Hf1 Ir1 Nb2 O8 [Cmmm], (100) slab, 10.2 Å film | PBEsol | E_vac − EF 5.37 eV
Nb3CrAl2C2 [P3m1], (11-20) surface, 4.6 Å film | r2SCAN | E_vac − EF 3.76 eV